Computed values

With ωB97X-D3(BJ), we obtain for the transition state for the gas-phase ligand-exchange reaction Co(CH2CHCH2)(CO)3 + SiCl4 → CoCl(CO)3 + SiCl3CH2CHCH2 (step 1 of 2 on the triplet surface) a r(Si–C) for the bond made in the reaction of 2.62 Å and a MBO of the Si–C bond that forms in the reaction of 0.33.
Calculations on the short-circuited Ag/PbZr0.5Ti0.5O3/Ag heterostructure (tetragonal P4mm film, all layers (001)-oriented) (16 cation planes thick, ending in (Zr,Ti)O2 below and PbO above, ordered alloy, fcc Ag strained to fit the film, single domain, polarized away from the top interface, at the interface that the polarization points away from) with r²SCAN+rVV10 (remark: not checked against measurements; an interface reacted) yield a density of atomic contacts across the interface between film-side O and electrode-side Ag of 12.6 per nm², a shortest contact distance between film O and electrode Ag atoms of 2.47 Å, an avg. contact length, film O to electrode Ag of 2.47 Å, a density of atomic contacts across the interface between film-side Pb and electrode-side Ag of 25.2 per nm², a shortest contact distance between film Pb and electrode Ag atoms of 3.22 Å and an avg. contact length, film Pb to electrode Ag of 3.22 Å.
Calculations on the band of the bend of CH bonded to two C and two Mo (the 3rd highest in wavenumber of 3 such; one mode per cell) at the reacting site after the step aniline → NHPh* + H* (aniline dissociates at a bond to H) on bare (110)-oriented Mo (supercell cross-section 1.1 nm²) with rev-vdW-DF2 (remark: such values missed their lab check in r2SCAN+rVV10; the product may have lower forms) yield a harmonic frequency of 806 cm^-1.
With RPBE//rev-vdW-DF2, we obtain for atomic I adsorbed on Ni/Si-terminated NiSi(111) precovered with 1.3 iPr-amd per nm² (1.54 nm² cell, iPr-amd: N,N'-diisopropylacetamidinate) (remark: the same calculation in rev-vdW-DF2 missed its lab check on clean surfaces; the layer rearranges into a higher form than its reference, and a lower one may exist; the clean surface's cell may differ in width) a ΔE_ads relative to the clean surface (positive = weaker adsorption) of 0.62 eV.
With harmonic transition-state theory on RPBE//rev-vdW-DF2, we obtain for the reaction Ir(EtCp)(CO)2* → Ir(cyclo[C(CHCH3)CHCHCHCH])(CO)2* + H* on Ir(111) precovered with 7.4 O per nm² (cell cross-section 1.61 nm^2) (remark: may be too fast, as any rise to the separated fragments isn't counted; the reactant is unbound in this method, so this means little) a log10 of the forward rate constant in s⁻¹ at 200 °C of 0.3, a log10 of the forward rate constant in s⁻¹ at 300 °C of 2.5 and a log10 of the forward rate constant in s⁻¹ at 400 °C of 4.1.
Calculations on an O atom (bonded to 4 In; 2.60 Å from the defect) at an O vacancy holding two H (charge +2; as one H on metal and a hydroxyl; the missing O was bonded to 4 In; nearest metals In at 2.1 Å, In at 2.3 Å, In at 2.5 Å, In at 2.6 Å and Ga at 3.3 Å) in amorphous oxide with a metal composition of In:Ga:Zn = 4:1:1 with LAK on r²SCAN geometries (remark: such values missed their lab check; a learned potential made the glass) yield a ¹⁷O QCC (C_Q) of -2.85 MHz.
With r²SCAN, we obtain for a Zn atom (bonded to 4 O at 1.90 to 2.16 Å) in amorphous oxide with a metal composition of In:Ga:Zn = 1:4:1 (pristine structure from quench run 8) (remark: such values missed their lab check; a learned potential made the glass) a nuclear quadrupole coupling constant C_Q of ⁶⁷Zn of -27.2 MHz and a quadrupolar asymmetry parameter η_Q of 0.77.
With PBEsol ΔSCF on HSE06+D3(BJ) geometries, we obtain for an O atom (bonded to 3 Hf at 1.98 to 2.20 Å; 2.4 Å from the defect's centre; 2.6 Å into the amorphous HfO2 from the interface) at an O dangling bond (backed by three Hf) (charge -1; 1.6 Å into the amorphous HfO2 from the interface) in a stack of 1L WS2 covered by amorphous HfO2 (remark: atoms' shifts narrowly missed their lab check; one small model of the interface) an oxygen 1s binding energy minus its average over the interior of the amorphous HfO2 lacking the defect of -0.60 eV, an initial-state O 1s CLS vs. the mean line of the defect-free a-HfO2 interior of -0.62 eV and an O 1s CLS, screening part (ref. mean line inside defect-free a-HfO2) of 0.02 eV.
With r²SCAN-D4//ωB97X-D3(BJ), we obtain for an intermediate of the gas-phase ligand exchange Mo(CH2CHCH2)Cp(CO)2 + BCl3 → MoCpCl(CO)2 + BCl2CH2CHCH2 (singlet, with both the reactant and the product bonds) (remark: not checked against measurements) a ΔH_298 with respect to the isolated reactants of -21.7 kJ mol⁻¹.
Calculations on the elementary step CH3C(C)CH2* → CH3C(C)CH* + H* at the Al/Ru-terminated (110) surface of RuAl with optB88-vdW//rev-vdW-DF2 (remark: the same calculation in rev-vdW-DF2 missed its lab check) yield an E_TS − E_IS, with the adsorbed reactant as initial state of 0.65 eV.
Calculations on atomic C adsorbed on Al-terminated γ-TiAl(110) precovered with 15.3 Al per nm² (cell cross-section 1.37 nm^2) with optB88-vdW//rev-vdW-DF2 (remark: the same calculation in rev-vdW-DF2 missed its lab check on clean surfaces) yield an E_form using CH4 gas and H2 gas as references of 1.15 eV and a ΔE_ads relative to the clean surface (positive = weaker adsorption) of -0.02 eV.
With r²SCAN, we obtain for O at the As position complexed with H in an interstitial position in B3 aluminum arsenide (charge +2, Cs symmetry, local vibrational mode: the highest of 7, mainly a stretch of O-H) a mode kinetic energy fraction on the defect H of 0.94, a mode kinetic energy fraction on the defect O of 0.06 and a tilt of the defect H atom's oscillation direction away from ⟨110⟩ of 17 deg.
With PBEsol, we obtain for the band of the C-C stretch of CH3 bonded to C (mixed with the rock of CH3 bonded to C; the higher in wavenumber of 2 such; 2 modes per cell) at the reacting site after the step O-H* + SiMe3(NEt2) → O-SiMe2(NEt2)* + CH4 on OH-terminated amorphous SiO2 (4.1 OH nm⁻²) (supercell cross-section 1.5 nm²) (remark: such values missed their lab check in r2SCAN+rVV10; one small patch, and a learned potential made the glass; the product may have lower forms) an ω_harm (intensity-weighted mean) of 1020 cm^-1.
With ωB97M-V/SMD//B3LYP-D4 with 12 explicit outer waters, we obtain for the aqueous [Cu(C2H3O3)(H2O)4]⁺/[Cu(C2H3O3)(H2O)] couple (one e⁻ consumed, 3 H2O released) (ligand, in any protonation state: glycolate) (remark: the method's mean absolute error on like measurements is 0.19 V) a standard reduction potential vs. SHE of -0.08 V.
With LAK on r²SCAN geometries, we obtain for an O atom (bonded to 2 In and 2 Zn; to 3 In and 1 Zn without the defect; 2.53 Å from the defect) at an O vacancy with one H 3.3 Å away (charge -1; as H on metal; the missing O was bonded to 3 In and 1 Zn; the metals nearest to the vacant site are In at 1.7 Å, In at 2.1 Å, In at 2.5 Å, In at 2.7 Å and Zn at 3.7 Å) in amorphous In-Ga-Zn oxide (In:Ga:Zn = 3:1:2) (remark: such values missed their lab check; a learned potential made the glass; it may ionize in a larger cell; metals trap two of the electrons, and in HSE06 such forms are almost never as stable as charge +1) a ¹⁷O QCC (C_Q) of 2.68 MHz.
Calculations on the first transition state in the aqueous cleavage of the Si-O bond of SiF3-OSi(OH)3 (a cluster model of SiO2) by acid hydrolysis with H3O⁺ (4 further explicit waters, etchant at 1 mol/L, associative path; at this point: Si-O forms) with ωB97M-V/SMD//B3LYP-D4 yield a WBI of the Si–O bond to the leaving group of 0.73, an intrinsic atomic orbital partial charge on the central silicon atom of 2.08 e, an IAO atomic charge on the departing O atom of -1.02 e and a Wiberg bond order of the Si–O bond being formed of 0.26.